Relaxed structures from a DFT study of a Ga vacancy near the interface of pseudomorphic Al0.25Ga0.75N on GaN(0001)

They can include metastable forms and reference structures, such as a clean host or a free molecule. Learned potentials proposed many of the starting structures, and made any amorphous part.

A periodic cell (Al40Ga279N320, charge +2, net moment 1 μB), relaxed in HSE06:
639
Lattice="12.7344 11.0283 0 -12.7344 11.0283 0 0 0 25.7721" pbc="T T T"
N 0.02 1.837 0.742
N -4.768 4.597 0.721
N -1.573 4.586 0.733
N 1.597 4.589 0.732
N 4.791 4.602 0.71
N 0.006 7.35 0.673
N -6.363 7.358 0.676
N -3.174 7.351 0.719
N 3.189 7.357 0.711
N 6.377 7.36 0.663
N -11.133 10.129 0.742
N -7.96 10.116 0.733
N -4.765 10.109 0.714
N -1.587 10.109 0.712
N 1.598 10.111 0.711
N 4.778 10.114 0.711
N 7.967 10.116 0.716
N 11.151 10.117 0.74
N -9.53 12.877 0.672
N -6.351 12.874 0.711
N -3.17 12.872 0.664
N 0.009 12.875 0.711
N 3.19 12.874 0.669
N 6.375 12.876 0.718
N 9.569 12.867 0.689
N -4.762 15.631 0.705
N -1.578 15.633 0.713
N 1.598 15.635 0.717
N 4.782 15.634 0.72
N -3.174 18.391 0.714
N 0.009 18.401 0.687
N 3.187 18.404 0.733
Ga -3.178 3.675 1.342
Ga 3.205 3.68 1.328
Ga -4.775 6.44 1.337
Ga -1.578 6.433 1.34
Ga 1.595 6.439 1.332
Ga 4.791 6.447 1.323
Ga -6.358 9.19 1.334
Ga -3.174 9.19 1.345
Ga 0.007 9.186 1.332
Ga 3.188 9.195 1.342
Ga 6.371 9.192 1.329
Ga 9.551 9.195 1.347
Ga -11.101 11.972 1.337
Ga -7.944 11.964 1.329
Ga -4.752 11.953 1.324
Ga -1.584 11.952 1.329
Ga 1.604 11.954 1.331
Ga 4.776 11.956 1.332
Ga 7.969 11.956 1.337
Ga -6.348 14.714 1.333
Ga -3.169 14.705 1.326
Ga 0.009 14.71 1.345
Ga 3.189 14.705 1.335
Ga 6.371 14.712 1.35
Ga -4.772 17.471 1.326
Ga -1.58 17.473 1.334
Ga 1.594 17.472 1.341
Ga 4.783 17.475 1.341
Ga 0.012 3.668 1.368
Ga -9.551 9.207 1.369
Ga 11.154 11.956 1.355
Ga 0.011 20.229 1.354
N -3.174 3.675 3.306
N 3.217 3.689 3.3
N -4.777 6.439 3.299
N -1.578 6.413 3.305
N 1.598 6.423 3.296
N 4.79 6.449 3.283
N -6.369 9.2 3.298
N -3.175 9.182 3.302
N 0.006 9.179 3.293
N 3.186 9.191 3.298
N 6.37 9.197 3.29
N 9.551 9.198 3.304
N -4.748 11.949 3.284
N -1.579 11.946 3.289
N -11.055 12 3.341
N -7.929 11.969 3.3
N 1.602 11.95 3.291
N 4.78 11.955 3.293
N 7.974 11.958 3.301
N 11.183 11.957 3.348
N -6.341 14.716 3.286
N -3.165 14.709 3.287
N 0.011 14.712 3.301
N 3.188 14.713 3.296
N 6.368 14.717 3.307
N -4.768 17.472 3.287
N -1.577 17.481 3.298
N 1.595 17.48 3.304
N 4.767 17.488 3.307
N 0.025 20.257 3.347
N 0.023 3.632 3.359
N -9.577 9.236 3.359
Ga 0.069 1.792 3.948
Ga -4.771 4.601 3.931
Ga -1.578 4.576 3.941
Ga 1.615 4.592 3.921
Ga 4.815 4.62 3.91
Ga -3.174 7.343 3.928
Ga 0.009 7.345 3.931
Ga -6.365 7.363 3.933
Ga 3.192 7.354 3.92
Ga 6.377 7.364 3.925
Ga -7.947 10.13 3.922
Ga -4.763 10.112 3.921
Ga -1.582 10.107 3.925
Ga 1.594 10.111 3.924
Ga 4.776 10.115 3.924
Ga 7.953 10.117 3.928
Ga 11.128 10.106 3.94
Ga -11.149 10.196 3.948
Ga -6.32 12.883 3.91
Ga -3.161 12.87 3.925
Ga 0.011 12.869 3.925
Ga 3.188 12.873 3.929
Ga 6.369 12.875 3.927
Ga 9.56 12.872 3.936
Ga -4.751 15.634 3.917
Ga -1.578 15.632 3.924
Ga 1.599 15.633 3.929
Ga 4.773 15.64 3.93
Ga -3.181 18.384 3.926
Ga 0.009 18.394 3.935
Ga 3.176 18.406 3.941
Ga -9.461 12.917 3.99
N -1.531 4.509 5.904
N 1.64 4.518 5.879
N -4.764 4.597 5.891
N 4.811 4.602 5.865
N -3.167 7.325 5.887
N 0.015 7.317 5.888
N 3.185 7.339 5.878
N -6.379 7.381 5.89
N 6.369 7.355 5.883
N -4.774 10.107 5.879
N -1.587 10.097 5.883
N 1.588 10.104 5.882
N 4.765 10.112 5.883
N 7.94 10.116 5.886
N 11.09 10.085 5.896
N -7.995 10.187 5.88
N -6.335 12.883 5.865
N -3.17 12.866 5.881
N 0.006 12.87 5.883
N 3.183 12.877 5.886
N 6.366 12.88 5.886
N 9.574 12.861 5.896
N -4.752 15.629 5.874
N -1.579 15.634 5.882
N 1.596 15.65 5.889
N 4.766 15.66 5.889
N -3.188 18.376 5.884
N 0.006 18.416 5.894
N 3.143 18.482 5.904
N 0.209 1.545 6.082
N -11.294 10.444 6.082
Ga 3.264 3.593 6.438
Ga -7.984 12.054 6.439
Ga -3.18 3.671 6.535
Ga -4.78 6.44 6.522
Ga -1.573 6.398 6.522
Ga 1.613 6.404 6.516
Ga 4.779 6.435 6.515
Ga -6.374 9.222 6.517
Ga -3.177 9.176 6.516
Ga 0.004 9.173 6.518
Ga 3.177 9.185 6.518
Ga 6.348 9.191 6.522
Ga 9.495 9.167 6.534
Ga -4.759 11.945 6.514
Ga -1.581 11.94 6.518
Ga 1.593 11.945 6.52
Ga 7.941 11.949 6.526
Ga 4.77 11.951 6.521
Ga -6.334 14.717 6.504
Ga -3.169 14.704 6.516
Ga 0.008 14.708 6.522
Ga 3.182 14.715 6.523
Ga 6.36 14.722 6.523
Ga -4.779 17.457 6.52
Ga -1.6 17.46 6.525
Ga 1.588 17.48 6.535
Ga 4.758 17.501 6.524
Ga 0.08 3.634 6.569
Ga -9.545 9.285 6.569
Ga 11.073 11.872 6.571
Ga -0.105 20.206 6.57
N -11.557 11.712 6.69
N -11.318 11.85 8.088
N 3.171 3.646 8.404
N -7.989 11.95 8.404
N -3.195 3.67 8.483
N -0.004 3.655 8.487
N -4.786 6.436 8.474
N -1.595 6.416 8.472
N 1.589 6.41 8.466
N 4.763 6.419 8.468
N -9.571 9.203 8.487
N -6.385 9.2 8.466
N -3.19 9.182 8.472
N -0.005 9.176 8.472
N 3.173 9.179 8.474
N 6.348 9.182 8.476
N 9.518 9.176 8.486
N -4.786 11.941 8.466
N -1.596 11.939 8.472
N 1.585 11.941 8.474
N 4.763 11.944 8.475
N 7.935 11.942 8.477
N 11.085 11.918 8.493
N -6.371 14.698 8.46
N -3.189 14.697 8.471
N -0.004 14.702 8.478
N 3.177 14.706 8.476
N 6.356 14.709 8.478
N -4.789 17.452 8.473
N -1.609 17.451 8.476
N 1.58 17.464 8.483
N 4.76 17.473 8.474
N -0.057 20.191 8.493
Ga -9.532 12.876 9.026
Ga -0.082 1.829 9.074
Ga -4.79 4.6 9.119
Ga -1.611 4.593 9.122
Ga 1.597 4.586 9.103
Ga 4.775 4.586 9.091
Ga -3.189 7.346 9.113
Ga -0.003 7.341 9.109
Ga 3.177 7.344 9.111
Ga 6.355 7.344 9.113
Ga -6.376 7.357 9.111
Ga -11.192 10.048 9.073
Ga -7.962 10.119 9.104
Ga -4.779 10.105 9.11
Ga -1.594 10.102 9.111
Ga 1.582 10.104 9.113
Ga 4.76 10.106 9.116
Ga 7.928 10.104 9.125
Ga -6.369 12.866 9.091
Ga -3.187 12.859 9.109
Ga -0.006 12.859 9.114
Ga 3.173 12.864 9.113
Ga 6.345 12.867 9.118
Ga 9.502 12.869 9.132
Ga -4.777 15.616 9.112
Ga -1.601 15.611 9.117
Ga 1.586 15.617 9.12
Ga 4.764 15.628 9.116
Ga -0.024 18.345 9.132
Ga -3.204 18.363 9.124
Ga 3.172 18.37 9.123
Ga 11.091 10.084 9.151
N -0.004 1.812 11.012
N 1.588 4.583 11.048
N 4.755 4.578 11.043
N -11.168 10.121 11.012
N -7.97 10.112 11.048
N -9.596 12.84 10.969
N -6.389 12.854 11.043
N -4.783 4.595 11.07
N -1.601 4.585 11.067
N -3.19 7.342 11.066
N -0.006 7.341 11.058
N 3.173 7.34 11.063
N 6.354 7.342 11.062
N -6.378 7.353 11.059
N -4.788 10.105 11.062
N -1.597 10.103 11.065
N 1.58 10.104 11.067
N 4.765 10.106 11.069
N 7.94 10.105 11.076
N 11.123 10.101 11.084
N -3.196 12.86 11.059
N -0.009 12.859 11.069
N 3.174 12.864 11.065
N 6.355 12.863 11.071
N 9.536 12.862 11.072
N -4.785 15.615 11.064
N -1.604 15.619 11.07
N 1.585 15.623 11.072
N 4.763 15.628 11.069
N -3.197 18.369 11.075
N -0.012 18.374 11.072
N 3.17 18.381 11.068
Ga -3.198 3.672 11.718
Ga -0.007 3.664 11.681
Ga 3.169 3.658 11.684
Ga -4.786 6.434 11.711
Ga -1.597 6.429 11.711
Ga 1.582 6.427 11.706
Ga 4.764 6.422 11.704
Ga -9.564 9.193 11.681
Ga -6.375 9.187 11.706
Ga -3.19 9.185 11.697
Ga -0.008 9.181 11.708
Ga 3.172 9.184 11.699
Ga 6.349 9.179 11.715
Ga 9.525 9.178 11.714
Ga -11.161 11.938 11.698
Ga -7.981 11.944 11.684
Ga -4.786 11.943 11.702
Ga -1.603 11.942 11.709
Ga 1.585 11.943 11.711
Ga 4.761 11.944 11.713
Ga 7.942 11.943 11.721
Ga 11.123 11.94 11.709
Ga -6.379 14.695 11.687
Ga -3.193 14.694 11.711
Ga -0.008 14.698 11.702
Ga 3.175 14.699 11.713
Ga 6.355 14.704 11.703
Ga -4.792 17.452 11.714
Ga -1.605 17.453 11.721
Ga 1.581 17.456 11.718
Ga 4.769 17.463 11.713
Ga -0.017 20.209 11.709
N 3.174 3.625 13.639
N -0.007 3.663 13.624
N -9.566 9.193 13.625
N -3.193 9.186 13.642
N 3.175 9.183 13.644
N -11.122 11.96 13.644
N -8.008 11.965 13.639
N -6.378 14.698 13.631
N -0.007 14.701 13.647
N 6.359 14.703 13.647
N -3.192 3.638 13.671
N -4.814 6.449 13.668
N -1.569 6.444 13.666
N 1.554 6.439 13.661
N 4.796 6.439 13.66
N -0.008 9.148 13.666
N 6.357 9.149 13.671
N -6.38 9.156 13.661
N 9.54 9.185 13.653
N -4.758 11.962 13.659
N -1.631 11.96 13.666
N 1.614 11.96 13.669
N 4.737 11.961 13.671
N 7.98 11.96 13.674
N 11.108 11.963 13.661
N -3.192 14.665 13.667
N 3.177 14.668 13.67
N -4.815 17.472 13.669
N -1.57 17.476 13.674
N 1.554 17.477 13.671
N 4.796 17.48 13.668
N -0.005 20.184 13.66
Ga -0.008 1.835 14.288
Ga -4.786 4.593 14.292
Ga -1.596 4.588 14.285
Ga 1.583 4.584 14.277
Ga 4.767 4.584 14.278
Al -0.007 7.346 14.272
Ga 3.175 7.347 14.285
Al 6.357 7.345 14.274
Al -6.375 7.352 14.274
Ga -3.191 7.35 14.289
Ga -11.15 10.105 14.288
Ga -7.973 10.108 14.278
Ga -4.782 10.105 14.285
Ga -1.601 10.103 14.287
Ga 1.585 10.103 14.288
Ga 4.764 10.104 14.29
Ga 7.948 10.104 14.296
Ga 11.132 10.105 14.289
Al -9.561 12.86 14.268
Ga -6.379 12.863 14.278
Al -3.193 12.861 14.271
Ga -0.008 12.864 14.289
Al 3.176 12.863 14.276
Ga 6.357 12.867 14.293
Al 9.542 12.864 14.277
Ga -4.787 15.615 14.286
Ga -1.598 15.617 14.292
Ga 1.583 15.618 14.292
Ga 4.769 15.622 14.292
Ga -3.194 18.376 14.295
Al -0.008 18.377 14.276
Ga 3.175 18.383 14.286
N -0.004 1.869 16.239
N -4.81 4.576 16.246
N -1.563 4.573 16.239
N 1.557 4.571 16.232
N 4.797 4.571 16.233
N -0.004 7.347 16.165
N 6.36 7.348 16.167
N -6.372 7.352 16.167
N -3.188 7.384 16.243
N 3.178 7.382 16.239
N -11.118 10.092 16.239
N -7.997 10.092 16.233
N -4.751 10.089 16.239
N -1.627 10.088 16.241
N 1.617 10.089 16.242
N 4.74 10.089 16.244
N 7.983 10.09 16.248
N 11.108 10.091 16.242
N -9.558 12.862 16.159
N -6.377 12.897 16.233
N -3.191 12.863 16.165
N -0.005 12.899 16.243
N 3.179 12.865 16.17
N 6.362 12.901 16.247
N 9.548 12.863 16.169
N -4.813 15.602 16.24
N -1.567 15.604 16.245
N 1.557 15.606 16.246
N 4.801 15.607 16.246
N -3.19 18.413 16.247
N -0.005 18.382 16.169
N 3.178 18.418 16.24
Al -0.004 3.673 16.844
Ga 3.178 3.663 16.846
Ga -1.588 6.434 16.848
Ga 1.58 6.432 16.845
Ga 4.776 6.432 16.846
Al -9.556 9.191 16.845
Ga -6.373 9.181 16.846
Al -3.188 9.188 16.843
Ga -0.005 9.178 16.848
Al 3.178 9.187 16.844
Al 9.546 9.189 16.848
Ga -7.973 11.949 16.846
Ga -4.774 11.949 16.845
Ga -1.604 11.949 16.847
Ga 1.594 11.949 16.849
Al -6.374 14.7 16.84
Ga -3.189 14.693 16.847
Al -0.004 14.703 16.846
Al 6.362 14.704 16.848
Ga -4.789 17.462 16.849
Ga 4.777 17.466 16.85
Ga -3.187 3.666 16.851
Ga -4.788 6.437 16.851
Ga 6.361 9.178 16.851
Ga -11.14 11.95 16.852
Ga 4.763 11.95 16.851
Ga 11.13 11.95 16.852
Ga 7.961 11.95 16.853
Ga 3.179 14.695 16.851
Ga -1.589 17.464 16.852
Ga 1.58 17.466 16.85
Ga -0.005 20.209 16.852
N -0.001 3.674 18.737
N -9.553 9.192 18.737
N -3.186 9.189 18.736
N 3.182 9.188 18.736
N 9.551 9.192 18.74
N -6.37 14.703 18.732
N -0.001 14.705 18.738
N 6.366 14.706 18.741
N -3.184 3.639 18.808
N 3.181 3.637 18.803
N -1.561 6.449 18.805
N 1.557 6.448 18.803
N 4.806 6.449 18.803
N -4.81 6.452 18.808
N -6.371 9.154 18.804
N -0.002 9.15 18.805
N 6.366 9.153 18.807
N -11.112 11.966 18.807
N -7.994 11.966 18.803
N -4.746 11.966 18.802
N -1.626 11.965 18.804
N 1.623 11.965 18.805
N 4.742 11.966 18.808
N 7.991 11.967 18.809
N 11.11 11.966 18.809
N -3.185 14.667 18.804
N 3.182 14.668 18.808
N -4.809 17.48 18.806
N -1.559 17.482 18.808
N 1.558 17.483 18.808
N 4.805 17.482 18.807
N -0.001 20.183 18.809
Ga -0.001 1.846 19.415
Ga -4.783 4.591 19.413
Ga -1.586 4.59 19.413
Ga 1.583 4.59 19.411
Ga 4.781 4.59 19.408
Al -6.369 7.353 19.411
Ga -3.185 7.359 19.411
Al -0.001 7.35 19.409
Ga 3.181 7.358 19.408
Al 6.366 7.352 19.407
Ga -11.137 10.106 19.415
Ga -7.967 10.106 19.412
Ga -4.771 10.105 19.409
Ga -1.6 10.104 19.408
Ga 1.597 10.105 19.409
Ga 4.767 10.105 19.41
Ga 7.965 10.106 19.413
Ga 11.135 10.106 19.416
Al -9.552 12.866 19.411
Ga -6.369 12.874 19.408
Al -3.185 12.866 19.406
Ga -0.001 12.874 19.409
Al 3.182 12.867 19.41
Ga 6.366 12.875 19.413
Al 9.55 12.867 19.414
Ga -4.784 15.619 19.407
Ga -1.586 15.62 19.41
Ga 1.584 15.621 19.412
Ga 4.781 15.621 19.413
Ga -3.184 18.389 19.412
Al 0 18.382 19.413
Ga 3.182 18.39 19.414
N -6.366 7.355 21.303
N 0.002 7.351 21.301
N 6.369 7.354 21.299
N -9.549 12.868 21.304
N -3.181 12.868 21.297
N 3.186 12.87 21.301
N 9.556 12.868 21.307
N 0.003 18.386 21.306
N 0.003 1.876 21.377
N -4.804 4.578 21.374
N -1.556 4.576 21.375
N 1.561 4.576 21.372
N 4.809 4.577 21.368
N -3.181 7.389 21.371
N 3.184 7.39 21.368
N -11.108 10.094 21.377
N -7.99 10.093 21.373
N -4.742 10.091 21.369
N -1.622 10.091 21.368
N 1.625 10.092 21.368
N 4.745 10.093 21.369
N 7.995 10.094 21.373
N 11.114 10.095 21.377
N -6.365 12.904 21.368
N 0.002 12.906 21.368
N 6.37 12.906 21.373
N -4.805 15.607 21.367
N -1.556 15.609 21.37
N 1.562 15.61 21.372
N 4.81 15.609 21.373
N -3.18 18.422 21.372
N 3.185 18.423 21.375
Ga -3.18 3.669 21.979
Al 0.003 3.677 21.979
Ga 3.186 3.671 21.972
Ga -4.781 6.439 21.974
Ga -1.582 6.437 21.974
Ga 1.586 6.438 21.972
Ga 4.785 6.44 21.968
Al -9.549 9.194 21.98
Ga -6.365 9.184 21.974
Al -3.181 9.191 21.972
Ga 0.002 9.182 21.97
Al 3.185 9.192 21.97
Ga 6.369 9.185 21.969
Al 9.554 9.194 21.977
Ga -11.132 11.954 21.977
Ga -7.962 11.953 21.972
Ga -4.764 11.953 21.968
Ga -1.596 11.953 21.968
Ga 1.602 11.953 21.969
Ga 4.77 11.954 21.971
Ga 7.969 11.955 21.976
Ga 11.138 11.954 21.98
Al -6.364 14.706 21.969
Ga -3.18 14.698 21.967
Al 0.003 14.707 21.972
Ga 3.186 14.699 21.973
Al 6.369 14.708 21.976
Ga -4.78 17.469 21.968
Ga -1.581 17.469 21.973
Ga 1.587 17.47 21.977
Ga 4.784 17.469 21.976
Ga 0.003 20.214 21.98
N -3.176 3.639 23.942
N 3.19 3.642 23.935
N 0.007 3.675 23.88
N -4.806 6.456 23.935
N -1.553 6.451 23.937
N 1.562 6.451 23.935
N 4.816 6.458 23.928
N -9.548 9.199 23.88
N -6.365 9.156 23.937
N -3.178 9.19 23.869
N 0.005 9.15 23.93
N 3.188 9.193 23.866
N 6.373 9.157 23.929
N 9.56 9.198 23.876
N -11.101 11.973 23.943
N -7.985 11.97 23.935
N -4.733 11.969 23.928
N -1.618 11.969 23.927
N 1.632 11.97 23.929
N 4.747 11.972 23.931
N 8.001 11.974 23.938
N 11.118 11.972 23.946
N -6.36 14.708 23.866
N -3.175 14.669 23.927
N 0.007 14.71 23.868
N 3.188 14.671 23.933
N 6.371 14.71 23.873
N -4.802 17.487 23.927
N -1.548 17.489 23.935
N 1.563 17.491 23.941
N 4.811 17.489 23.938
N 0.007 20.189 23.946
Ga 0.009 1.845 24.542
Ga -4.775 4.596 24.534
Ga -1.58 4.593 24.54
Ga 1.593 4.594 24.537
Ga 4.789 4.599 24.523
Al -6.363 7.356 24.544
Ga -3.178 7.358 24.532
Al 0.005 7.353 24.541
Ga 3.188 7.361 24.526
Al 6.374 7.358 24.533
Ga -11.132 10.115 24.541
Ga -7.958 10.111 24.537
Ga -4.764 10.109 24.527
Ga -1.59 10.109 24.527
Ga 1.6 10.11 24.526
Ga 4.775 10.111 24.526
Ga 7.967 10.113 24.53
Ga 11.145 10.113 24.543
Al -9.539 12.873 24.537
Ga -6.356 12.876 24.524
Al -3.174 12.87 24.533
Ga 0.007 12.875 24.526
Al 3.188 12.871 24.538
Ga 6.371 12.876 24.531
Ga -4.769 15.627 24.522
Ga -1.579 15.627 24.527
Ga 1.593 15.627 24.531
Ga 4.783 15.627 24.533
Ga -3.177 18.39 24.528
Al 0.006 18.39 24.549
Ga 3.188 18.394 24.54
Al 9.559 12.869 24.551
